First-principles data

ordered K₀.₅Li₀.₅I (Cmcm) by r2SCAN+rVV10 -> energy offset between the first and second valence bands 0.13 eV
ordered TlSr₀.₅Ca₀.₅Cl₃ (R3) by r2SCAN+rVV10 -> energy offset between the first and second valence bands 0.02 eV
Cs₂Sr₂C₃O₉ (I2₁3) by r2SCAN -> energy offset between the first and second valence bands 0.00 eV
TaRb₂SeCl₅ (I4mm) by r2SCAN+rVV10 -> energy offset between the first and second valence bands 0.00 eV
TiBaO₃ (C2/c) by r2SCAN -> energy offset between the first and second valence bands 0.10 eV
C22H22N2O6 (P-1) by r2SCAN+rVV10 -> energy offset between the first and second valence bands 0.23 eV
CuBa₂LiH₆ (Fm3̄m) by r2SCAN -> energy offset between the first and second valence bands 1.52 eV
AcSbF8 (P21/m) by r2SCAN -> energy offset between the first and second valence bands 0.00 eV
C₄H₂F₂N₂O₃ (P2₁2₁2₁) by r2SCAN+rVV10 -> energy offset between the first and second valence bands 0.00 eV
V₂U₂O₁₁ (P2₁/c) by r2SCAN -> energy offset between the first and second valence bands 0.00 eV
C₁₅H₁₆O₄ (P2₁) by r2SCAN+rVV10 -> energy offset between the first and second valence bands 0.00 eV
MgK₃Rb₃Cl₈ (R3̄m) by r2SCAN+rVV10 -> energy offset between the first and second valence bands 0.00 eV
KNaTeO₃·3H₂O (P31c) by r2SCAN -> energy offset between the first and second valence bands 0.39 eV
NpYLa₂O₈ (P2/m) by r2SCAN -> energy offset between the first and second valence bands 0.18 eV
RbMg2Cd2Sb3 (P-4m2) by r2SCAN+rVV10 -> energy offset between the first and second valence bands 0.00 eV
Sm₅O₁₀Se₂Cl₃ (C2/m) by r2SCAN -> energy offset between the first and second valence bands 0.00 eV
ZrSnF6 (Fm-3m) by r2SCAN -> energy offset between the first and second valence bands 2.90 eV
Cs2Tl2MgBr6 (C2/m) by r2SCAN+rVV10 -> energy offset between the first and second valence bands 0.33 eV
K₃B₁₂H₁₂I (R3̄m) by r2SCAN -> energy offset between the first and second valence bands 0.00 eV
YHoO₂Te (P2₁/m) by r2SCAN -> energy offset between the first and second valence bands 0.25 eV
Al₄CaS₇ (Pmn2₁) by r2SCAN -> energy offset between the first and second valence bands 0.00 eV
Ca3SnF2 (Cmcm) by r2SCAN -> energy offset between the first and second valence bands 0.02 eV
MoNb₄Ba₇O₂₀ (P3m1) by r2SCAN -> energy offset between the first and second valence bands 0.01 eV
PtBrCl₃ (Cc) by r2SCAN+rVV10 -> energy offset between the first and second valence bands 0.02 eV
Rb2Er2TeS6 (C2/m) by r2SCAN+rVV10 -> energy offset between the first and second valence bands 0.51 eV
Ta₂AgLaO₇ (I4̄m2) by r2SCAN -> energy offset between the first and second valence bands 0.00 eV
ordered Sr₀.₅Ca₀.₅TiO₃ (Pmc2₁) by r2SCAN -> energy offset between the first and second valence bands 0.00 eV
Ho₃SbO₃ (C2/m) by r2SCAN -> energy offset between the first and second valence bands 0.07 eV
C₆H₁₆CdN₂O₁₁ (C2/c) by r2SCAN+rVV10 -> energy offset between the first and second valence bands 0.00 eV
ordered BaGe₀.₅Si₁.₅O₅ (P2₁) by r2SCAN -> energy offset between the first and second valence bands 0.00 eV
Cd₂MgS₃ (Cmc2₁) by r2SCAN -> energy offset between the first and second valence bands 0.00 eV
C₂₄H₁₆Au₂N₈Pt (P1̄) by r2SCAN+rVV10 -> energy offset between the first and second valence bands 0.65 eV